Computed values

crystal & symmetry & case & functional & remark & result \\
\hline
zinc-blende GaAs & F-43m & As_i center, charge -1, atom: As with 2 Ga at 2.34 to 2.38 Å and 1 As at 2.37 Å, part of the defect & PBEsol ΔSCF on r2SCAN geometries & such values missed their lab check; one k-point can split like atoms by about 0.3 eV & As 3d core-level shift (CLS) referenced to the ideal bulk crystal -1.06 eV \\
CuAu-type GaInAs2 & - & Hf_Ga center, In and Ga in alternate (001) planes (the real alloy is mostly random), charge +1, atom: As with 1 Ga at 2.50 Å, 1 Hf at 2.58 Å and 2 In at 2.66 Å, 2.6 Å from the defect & r2SCAN ΔSCF & such values missed their lab check; one k-point can split like atoms by about 0.3 eV & As 3d core-level shift (CLS) referenced to the ideal bulk crystal 0.13 eV; initial-state contribution to the As 3d core-level shift relative to the perfect crystal 0.05 eV; final-state relaxation contribution to the As 3d BE shift from the perfect-lattice value 0.08 eV \\
wurtzite GaN & - & (As_N–As_N) defect complex, charge 0, atom: As with 4 Ga at 2.24 to 2.27 Å, part of the defect & PBEsol ΔSCF on r2SCAN geometries & such values missed their lab check & ΔEB(As 3d) relative to As_Ga (q = +2) -4.72 eV \\
C & Fd-3m & (As_C–H_i) defect complex, charge 0, atom: As with 1 H at 1.44 Å and 4 C at 1.79 to 1.84 Å, part of the defect & PBEsol ΔSCF on r2SCAN geometries & such values missed their lab check & ΔEB(As 3d) relative to As_C (q = +1) -2.59 eV \\
α-Al2O3 & - & As_O center, charge +1, atom: As with 1 O at 1.98 Å and 3 Al at 2.21 to 2.27 Å, part of the defect & PBEsol ΔSCF on r2SCAN geometries & such values missed their lab check & ΔEB(As 3d) relative to As_Al (q = +2) -4.85 eV \\
Al2O3-covered, arsenic-terminated In0.5Ga0.5As(001) & - & As atom (bonded to 1 Ga at 2.49 Å, 1 As at 2.50 Å and 1 In at 2.63 Å; 0.0 Å from the defect's centre; 1.0 Å into the In0.5Ga0.5As from the interface) at an As dangling bond (backed by one As, one Ga and one In) (charge -1; 1.0 Å into the In0.5Ga0.5As from the interface) in a stack & PBEsol ΔSCF on HSE06 geometries & atoms' shifts narrowly missed their lab check; one small model of the interface; the alloy is an ordered stand-in & ΔEB(As 3d) with respect to the mean EB inside the In0.5Ga0.5As without the defect -0.24 eV; As 3d ΔBE (initial-state part, ref. mean BE inside In0.5Ga0.5As without the defect) -0.24 eV; As 3d core-level shift due to final-state screening, measured from the interior average of the In0.5Ga0.5As with the defect absent 0.00 eV \\
Al2O3-covered, gallium-terminated GaAs(001) & - & As atom (bonded to 4 Ga at 2.45 to 2.46 Å; 7.6 Å into the GaAs from the interface) in a stack & HSE06 ΔSCF & atoms' shifts narrowly missed their lab check; one small model of the interface & As 3d XPS peak shift toward higher binding energy from the average position inside the GaAs -0.01 eV \\
tetragonal GeO2 & - & (As_Ge–N_O) defect complex, charge 0, atom: As with 1 N at 1.78 Å and 5 O at 1.85 to 1.90 Å, part of the defect & HSE06 ΔSCF on r2SCAN geometries & such values missed their lab check & ΔEB(As 3d) relative to As_Ge (q = +1) -0.88 eV \\
HfO2-covered, gallium-terminated GaAs(001) & - & As atom (bonded to 4 Ga at 2.45 to 2.46 Å; 7.6 Å into the GaAs from the interface) in a stack & HSE06 ΔSCF & atoms' shifts narrowly missed their lab check; one small model of the interface & As 3d XPS peak shift toward higher binding energy from the average position inside the GaAs 0.00 eV \\
diamond-cubic Ge & Fd-3m & As on Ge's site next to As on Ge's site, at the measured lattice, charge 0, atom: As with 3 Ge at 2.47 Å, part of the defect & r2SCAN ΔSCF & such values missed their lab check; one k-point can split like atoms by about 0.3 eV & ΔEB(As 3d) relative to As_Ge (q = +1) -0.98 eV; initial-state As 3d binding-energy shift with respect to the As_Ge defect with charge +1 -1.05 eV; final-state component of the As 3d CLS (vs. As_Ge with q = +1) 0.07 eV \\
wurtzite AlN & P63mc & As on N's site, charge 0, atom: As with 4 Al at 2.23 to 2.27 Å, part of the defect & PBEsol ΔSCF on r2SCAN geometries & such values missed their lab check & ΔEB(As 3d) relative to As_Al (q = +2) -5.85 eV \\
zinc-blende InP & F-43m & As_In center, charge +2, atom: As with 4 P at 2.37 Å, part of the defect & r2SCAN ΔSCF & such values missed their lab check; one k-point can split like atoms by about 0.3 eV; less sure, as charge may have moved towards the hole & ΔEB(As 3d) relative to As_In (q = 0) 1.73 eV; final-state component of the As 3d CLS (vs. As_In with q = 0) -0.10 eV \\
alpha-quartz SiO2 & P3_221 & (As_Si–Ge_Si) defect complex, charge -1, atom: As with 4 O at 1.80 to 1.98 Å, part of the defect & HSE06 ΔSCF on r2SCAN geometries & such values missed their lab check & ΔEB(As 3d) relative to As_Si (q = +1) -4.85 eV \\
Si-I & - & (As_Si–Sb_Si) defect complex, charge 0, atom: As with 3 Si at 2.35 to 2.36 Å, part of the defect & HSE06 ΔSCF on r2SCAN geometries & such values missed their lab check; one k-point can split like atoms by about 0.3 eV & ΔEB(As 3d) relative to As_Si (q = +1) -1.47 eV \\
pseudomorphic In0.5Al0.5As on In0.5Ga0.5As(001) & - & As atom (bonded to 2 Al at 2.48 Å and 2 In at 2.62 Å; 2.2 Å into the In0.5Al0.5As from the interface) in a stack & r2SCAN ΔSCF on HSE06 geometries & atoms' shifts narrowly missed their lab check; one small model of the interface; the alloy is an ordered stand-in; includes this model's interface dipole & As 3d XPS peak shift toward higher binding energy from the average position inside the In0.5Ga0.5As -0.05 eV \\